Task: estimate the r2SCAN+U result for La3WO7 (P21/m).
Answer: hole mass (along b) 1.6 m_e and hole mass (along c) 5.4 m_e

Task: estimate the r2SCAN+rVV10 result for ordered Mg0.5Cd0.5Te0.5Se0.5 (Cc).
Answer: hole mass (at 14° from the normal to the bc plane) 0.35 m_e, hole mass (along b) 1.2 m_e and hole mass (at 14° from c) 2.3 m_e